{"formula": "TaZrCN", "sg": "P4/mmm", "case": "uniaxial [001] strain of +1.6%", "xc": "LDA", "DOS near EF (about ±0.2 eV) [states/eV per atom]": 0.344, "average vF [10⁵ m/s]": 8.353}
{"formula": "Ga2NP", "sg": "P3m1", "case": "(0001) biaxial strain, ε∥ = +2%, ε⊥ = 0", "xc": "WC", "DOS near EF (about ±0.2 eV) [states/eV per atom]": 0.087}
{"formula": "Nb3TaN4", "sg": "R-3m", "xc": "revTPSS", "DOS near EF (about ±0.2 eV) [states/eV per atom]": 0.436}
{"formula": "GaCrF5", "sg": "Immm", "case": "ε_biax = +1.5% in the (010) plane", "xc": "PBEsol", "DOS near EF (about ±0.2 eV) [states/eV per atom]": 0.187, "spin polarization near EF [%]": 100, "max. atomic spin moment ms [Bohr magnetons]": 3.676, "average in-plane stress (σxx + σyy)/2 (tensile > 0) [GPa]": 4.118}
{"formula": "Ba6In2NF", "sg": "Fm-3m", "case": "-3.6% uniaxial strain along [001], other dimensions held", "xc": "AM05", "DOS near EF (about ±0.2 eV) [states/eV per atom]": 0.843}
{"formula": "Cu2CoSn", "sg": "Fm-3m", "case": "at 4 GPa", "xc": "LDA (VWN)", "DOS near EF (about ±0.2 eV) [states/eV per atom]": 0.801, "average vF [10⁵ m/s]": 3.952, "spin polarization near EF [%]": -34.23, "max. atomic spin moment ms [Bohr magnetons]": 0.621}
{"formula": "MoWTaS6", "case": "atomically thin sheet, -1.2% in-plane biaxial strain", "xc": "PBEsol", "DOS near EF (about ±0.2 eV) [states/eV per atom]": 0.406, "energy relative to the unstrained structure [meV per atom]": 4.709, "average in-plane stress (tensile positive) [N/m]": -2.091}
{"formula": "Sr2IrO4 (distrontium iridium tetroxide)", "sg": "I4/mmm", "xc": "LDA", "DOS near EF (about ±0.2 eV) [states/eV per atom]": 0.549}
{"formula": "B2 ZnY", "sg": "Pm-3m", "case": "external pressure of 4 GPa", "xc": "r2SCAN", "DOS near EF (about ±0.2 eV) [states/eV per atom]": 0.924, "average vF [10⁵ m/s]": 3.657}
{"formula": "PdSe (palladium(II) selenide)", "sg": "P63/mmc", "xc": "r2SCAN", "DOS near EF (about ±0.2 eV) [states/eV per atom]": 0.461, "average vF [10⁵ m/s]": 4.799}
{"formula": "Ru2AlKO6", "sg": "Imm2", "case": "ε_biax = +1% in the (001) plane", "xc": "LDA", "remark": "doubtful: the average over energy may be far from the value at the Fermi level itself, and can even change the other way", "DOS near EF (about ±0.2 eV) [states/eV per atom]": 0.666}
{"formula": "fluorite-type platinum dialuminide", "xc": "PBE", "DOS near EF (about ±0.2 eV) [states/eV per atom]": 0.393, "average vF [10⁵ m/s]": 9.914}